Calculated properties

Compound & Symmetry & System & Theory & Remark & Result \\
\hline
HgSbTeI(0 1 0) surface & Cm & 8.5 Å film & HSE06 & - & calculated smallest direct gap 1.637 eV \\
Ir$_{3}$Co$_{5}$ & I4/mmm & - & r²SCAN & - & density of states N(E) averaged over approximately E$_{F}$ ± 0.4 eV 1.014 states/eV per atom; spin polarization near the Fermi level -39.51 %; largest on-site spin moment 2.085 μB \\
BaCuCoF$_{6}$ & C2 & - & r²SCAN & - & largest on-site spin moment 2.712 μB \\
NbNi$_{2}$ & Fd$\bar{3}$m & Ti-for-Nb substitution (Ti$_\text{Nb}$), 1 in 8 & HSE06 & doubtful & total spin magnetic moment of the cell 14.75 μB; largest on-site spin moment 0.712 μB \\
Lu2Si2O7 & C2/m & Ta substituting for Lu, 12.5% Ta & r2SCAN+D3(BJ)-ATM & - & total spin magnetic moment of the cell 2 μB; largest on-site spin moment 1.038 μB \\
MgZnS$_{2}$(1 0 0) surface & Pmn2$_{1}$ & 11.7 Å film & HSE06 & - & calculated smallest direct gap 4.041 eV \\
Pd$_{2}$Se$_{3}$ & - & neutral antisite Pd on the Se sublattice (Pd$_\text{Se}$) (3-fold site) in a sheet, 20-atom cell & LDA & doubtful & VBM depth below vacuum 4.99 eV \\
V$_{5}$Co(0 1 0) surface & Cmmm & 12.2 Å film & HSE06 & doubtful: it includes the strain energy of another functional's geometry & surface formation energy 3.24 J m-2 \\
YCoSi(1 0 0) surface & P4/nmm & 7.8 Å film & LDA & doubtful: it includes the strain energy of another functional's geometry & surface formation energy 1.85 J m-2 \\
K2NiF4-type Sr$_{2}$MoO$_{4}$ & - & - & HSE06 & - & density of states N(E) averaged over approximately E$_{F}$ ± 0.4 eV 0.268 states/eV per atom \\
Ba$_{2}$SnBi$_{2}$ & P4/mbm & - & PET-OMAD-S (machine-learned potential) & - & formation enthalpy -0.72 eV per atom \\
Pt$_{5}$Ni$_{3}$Ge$_{7}$Si & Pm & Al-for-Ge substitution (Al$_\text{Ge}$) (site 7 of 7), 1 in 21 & r2SCAN+rVV10 & - & ΔE$_{sub}$ -0.85 eV \\
Rb2SnAs2 & Ibam & - & HSE06 & - & calculated widest gap in the density of states around E$_{F}$ 1.473 eV; calculated ε(lowest unoccupied) − ε(highest occupied) 1.473 eV \\
MoCu$_{2}$Al$_{6}$ & P$\bar{3}$m1 & W-for-Mo substitution (W$_\text{Mo}$), 1 in 4 & LDA & doubtful: it includes the strain energy of another functional's geometry & ΔE$_{sub}$ 0.65 eV \\
Cu2ZnSiSe2Te2 & C2 & - & HISS+SOC & - & calculated widest gap in the density of states around E$_{F}$ 1.716 eV; calculated ε(lowest unoccupied) − ε(highest occupied) 1.716 eV \\
Sr2TiPd3As4 & P-4m2 & neutral Sr-on-Ti antisite, 40-atom cell & r²SCAN & - & density of states N(E) averaged over approximately E$_{F}$ ± 0.4 eV 0.321 states/eV per atom \\
AgSn$_{4}$(1 0 1) surface & P4/nbm & 6.6 Å film & LDA & doubtful & density of states N(E) averaged over approximately E$_{F}$ ± 0.2 eV 0.360 states/eV per atom \\
Sn$_{2}$SiTeSe$_{2}$S & Cm & - & HSE06 & doubtful: the cell and its end members may not have kept one structure & mixing enthalpy with respect to Cm Sn$_{2}$SiSe$_{3}$S and Cm Sn$_{2}$SiTe$_{3}$S -9.906 meV/atom \\
beta-TeO$_{3}$(10$\bar{1}$0) surface & - & 4.3 Å film & SevenNet-l3i5 (machine-learned potential) & doubtful: the cells may differ in a second way, such as a distortion that only some of them made, so their differences needn't come from the stated change & surface formation energy 0.43 J m-2 \\
AuBi$_{2}$Sb & R$\bar{3}$m & - & optB88-vdW & - & density of states N(E) averaged over approximately E$_{F}$ ± 0.4 eV 0.460 states/eV per atom \\
Mn$_{2}$GeBr$_{6}$ & C2/m & Se-for-Br substitution (Se$_\text{Br}$) (next to 2 Ge and 1 Mn), 1 in 24 & HSE06 & - & calculated widest gap in the density of states around E$_{F}$ 2.755 eV; total spin magnetic moment of the cell 39 μB; largest on-site spin moment 4.561 μB \\
Ta$_{2}$MoAl$_{8}$Ni & P3m1 & - & PBEsol & - & formation enthalpy -0.25 eV per atom \\
Na$_{2}$LiCoH$_{6}$(11$\bar{2}$0) surface & P$\bar{3}$m1 & 10.0 Å film & HISS & - & conduction band minimum below the vacuum level 2.10 eV \\
VP$_{2}$S$_{6}$ & R3 & - & r2SCAN+D3(BJ) & - & net spin moment 0.11 μB/atom \\